With B3LYP, we obtain for CsYTe3O8 [R-3] (on the r2SCAN structure) a calculated minimum direct band gap of 5.15 eV.
Measurements on CuBr (F-43m) find a band gap of 2.94 eV (298 K). With GGA-PBE, we obtain for γ-CuBr [F-43m] a calculated minimum direct band gap of 0.41 eV.